Calculated properties

Crystal & Space group & System & expt. & Theory & Remark & Result \\
\hline
TaPt & Pmma & - & - & mBEEF & - & D(E) averaged from about 0.4 eV below to about 0.4 eV above E$_{F}$ 0.733 states/eV per atom \\
delta-TiN & - & - & shear modulus 173 GPa (Brillouin scattering), Young's modulus 350 GPa, C11 625 GPa (cubic), C12 171 GPa (cubic), C44 163 GPa (cubic) & r2SCAN & - & D(E) averaged from about 0.4 eV below to about 0.4 eV above E$_{F}$ 0.415 states/eV per atom; G$_{VRH}$ 203.7 GPa; modulus of elasticity (Hill average) 496.8 GPa; single-crystal elastic constant C11 633.7 GPa; single-crystal elastic constant C12 126.5 GPa; single-crystal elastic constant C44 175.8 GPa \\
Hf2TiZr6Ag3 & Cmmm & - & - & WC & - & D(E) averaged from about 0.4 eV below to about 0.4 eV above E$_{F}$ 0.892 states/eV per atom \\
La$_{2}$Y$_{2}$BiSb & Imma & - & - & LDA & - & D(E) averaged from about 0.4 eV below to about 0.4 eV above E$_{F}$ 1.180 states/eV per atom \\
Bi$_{2}$Sn$_{3}$P$_{6}$ & R3m & - & - & r2SCAN & - & D(E) averaged from about 0.4 eV below to about 0.4 eV above E$_{F}$ 0.255 states/eV per atom \\
LaNi$_{2}$As$_{2}$ & Fmmm & - & - & HISS+SOC & - & D(E) averaged from about 0.4 eV below to about 0.4 eV above E$_{F}$ 0.271 states/eV per atom \\
TaNb$_{5}$S$_{6}$ & P$\bar{3}$1m & +3% biaxial strain in the (0001) plane & - & r2SCAN & - & D(E) averaged from about 0.4 eV below to about 0.4 eV above E$_{F}$ 0.617 states/eV per atom; average in-plane normal stress (+ tensile, − compressive) 8.082 GPa \\
CuAg7Ge & Imm2 & - & - & PBEsol & - & D(E) averaged from about 0.4 eV below to about 0.4 eV above E$_{F}$ 0.278 states/eV per atom; G$_{VRH}$ 28.64 GPa; modulus of elasticity (Hill average) 79.47 GPa; highest phonon frequency at q = 0 for the cell used in the calculation 165.7 1/cm; formation energy referenced to the I4/mmm phases of Cu$_{8}$Ge and Ag$_{8}$Ge 37.63 meV per atom; Voigt-Reuss-Hill Poisson ratio ν$_{VRH}$ 0.388 \\
MgIn$_{2}$Sc$_{3}$Cu$_{6}$ & Immm & - & - & HSE12s & - & D(E) averaged from about 0.4 eV below to about 0.4 eV above E$_{F}$ 0.385 states/eV per atom; formation energy referenced to the Fm$\bar{3}$m phases of MgScCu$_{2}$ and InScCu$_{2}$ 4.345 meV per atom \\
TiNiGe & P-62m & - & - & PBEsol & - & D(E) averaged from about 0.4 eV below to about 0.4 eV above E$_{F}$ 0.704 states/eV per atom; G$_{VRH}$ 86.82 GPa; modulus of elasticity (Hill average) 223.6 GPa; single-crystal elastic constant C11 272.6 GPa; single-crystal elastic constant C12 118.7 GPa; single-crystal elastic constant C13 133.8 GPa \\
PdAu & R$\bar{3}$m & - & - & BEEF-vdW & - & D(E) averaged from about 0.4 eV below to about 0.4 eV above E$_{F}$ 0.835 states/eV per atom \\
CdPbGeO$_{4}$ & Pmc2$_{1}$ & +0.8% biaxial strain in the (100) plane & - & LAK & - & D(E) averaged from about 0.4 eV below to about 0.4 eV above E$_{F}$ 0.101 states/eV per atom \\
W2RuAl3 & P63/mmc & - & - & revTPSS & - & D(E) averaged from about 0.4 eV below to about 0.4 eV above E$_{F}$ 0.486 states/eV per atom \\
Mg2ScWS5O & P1 & - & - & PBEsol & - & D(E) averaged from about 0.4 eV below to about 0.4 eV above E$_{F}$ 0.364 states/eV per atom; G$_{VRH}$ 39.30 GPa; modulus of elasticity (Hill average) 101.4 GPa; highest phonon frequency at q = 0 for the cell used in the calculation 566.3 1/cm; formation energy referenced to the R3 phases of Mg$_{2}$ScWO$_{6}$ and Mg$_{2}$ScWS$_{6}$ 52.35 meV per atom; Voigt-Reuss-Hill Poisson ratio ν$_{VRH}$ 0.291 \\
AgCuZn2 & Pmmn & - & - & AM05 & - & D(E) averaged from about 0.4 eV below to about 0.4 eV above E$_{F}$ 0.272 states/eV per atom \\
ZrMoSi & Pnma & - & - & OFR2 & - & D(E) averaged from about 0.4 eV below to about 0.4 eV above E$_{F}$ 0.467 states/eV per atom \\
TiMoGeC$_{3}$ & P3m1 & +1.6% biaxial strain in the (0001) plane, other dimensions held & - & LDA & - & D(E) averaged from about 0.4 eV below to about 0.4 eV above E$_{F}$ 0.208 states/eV per atom \\
Ba$_{3}$GaO$_{5}$ & I4/mcm & - & - & r2SCAN & - & D(E) averaged from about 0.4 eV below to about 0.4 eV above E$_{F}$ 1.041 states/eV per atom \\
V$_{2}$RhPt & P4/mmm & - & - & r²SCAN+SOC & - & D(E) averaged from about 0.4 eV below to about 0.4 eV above E$_{F}$ 0.845 states/eV per atom \\
MgScMn$_{2}$Al & I$\bar{4}$m2 & - & - & PBEsol & - & D(E) averaged from about 0.4 eV below to about 0.4 eV above E$_{F}$ 0.890 states/eV per atom; spin polarization near the Fermi level 17.16 %; highest phonon frequency at q = 0 for the cell used in the calculation 386.8 1/cm; maximum local spin moment 1.008 Bohr magnetons \\
L12 FePd$_{3}$ & - & - & ordered moment 3 μB (for Fe, atomically ordered, neutron diffraction) & TASK & - & D(E) averaged from about 0.4 eV below to about 0.4 eV above E$_{F}$ 0.629 states/eV per atom; spin polarization near the Fermi level -43.02 %; maximum local spin moment 3.661 Bohr magnetons \\
Li$_{2}$MgIr$_{3}$Ni$_{3}$Ga$_{3}$ & Imm2 & - & - & BEEF-vdW & - & D(E) averaged from about 0.4 eV below to about 0.4 eV above E$_{F}$ 0.333 states/eV per atom; formation energy referenced to the F$\bar{4}$3m phases of MgIrNiGa and LiIrNiGa -5.770 meV per atom \\
HfTiFe$_{10}$ & C2/m & - & - & AM05 & doubtful & D(E) averaged from about 0.4 eV below to about 0.4 eV above E$_{F}$ 0.812 states/eV per atom; spin polarization near the Fermi level -17.37 %; maximum local spin moment 2.302 Bohr magnetons \\
Ca$_{2}$RuIrGaSi & Pmm2 & - & - & HSE06 & - & D(E) averaged from about 0.4 eV below to about 0.4 eV above E$_{F}$ 0.224 states/eV per atom; highest phonon frequency at q = 0 for the cell used in the calculation 400.6 1/cm; formation energy referenced to the P4mm phases of Ca$_{2}$Ir$_{2}$GaSi and Ca$_{2}$Ru$_{2}$GaSi -26.99 meV per atom \\
Nb$_{3}$CuAg & I4mm & - & - & vdW-DF-cx & - & D(E) averaged from about 0.4 eV below to about 0.4 eV above E$_{F}$ 0.623 states/eV per atom \\
Pb$_{3}$TeSe$_{8}$ & R$\bar{3}$m & - & - & LDA & - & D(E) averaged from about 0.4 eV below to about 0.4 eV above E$_{F}$ 0.614 states/eV per atom \\
Nb$_{4}$Se$_{3}$S$_{5}$ & Cm & - & - & TASK & - & D(E) averaged from about 0.4 eV below to about 0.4 eV above E$_{F}$ 0.509 states/eV per atom \\
Hf$_{2}$ZrNb$_{6}$Mo$_{3}$ & Cmmm & - & - & r2SCAN & - & D(E) averaged from about 0.4 eV below to about 0.4 eV above E$_{F}$ 1.118 states/eV per atom; G$_{VRH}$ 41.00 GPa; modulus of elasticity (Hill average) 113.3 GPa; highest phonon frequency at q = 0 for the cell used in the calculation 225.4 1/cm; formation energy referenced to the P4/mmm phases of HfNb$_{2}$Mo and ZrNb$_{2}$Mo 0.753 meV per atom; Voigt-Reuss-Hill Poisson ratio ν$_{VRH}$ 0.382 \\
MgCdInBi & Pmmm & - & - & optB88-vdW & - & D(E) averaged from about 0.4 eV below to about 0.4 eV above E$_{F}$ 0.407 states/eV per atom \\
Mo3Mn3Ir3Si2Ge & Imm2 & - & - & r²SCAN+rVV10 & doubtful & D(E) averaged from about 0.4 eV below to about 0.4 eV above E$_{F}$ 0.310 states/eV per atom; spin polarization near the Fermi level 56.02 %; maximum local spin moment 3.119 Bohr magnetons; formation energy referenced to the F$\bar{4}$3m phases of MoMnIrSi and MoMnIrGe 0.858 meV per atom \\
NbV$_{3}$Ni$_{8}$ & Immm & +1% biaxial strain in the (001) plane & - & r²SCAN+SOC & - & D(E) averaged from about 0.4 eV below to about 0.4 eV above E$_{F}$ 0.666 states/eV per atom; E(ε) − E(0) 3.332 meV per atom; average in-plane normal stress (+ tensile, − compressive) 4.394 GPa \\
In$_{3}$Al$_{5}$P$_{6}$Bi$_{2}$ & R3m & - & - & vdW-DF-cx & - & D(E) averaged from about 0.4 eV below to about 0.4 eV above E$_{F}$ 0.145 states/eV per atom \\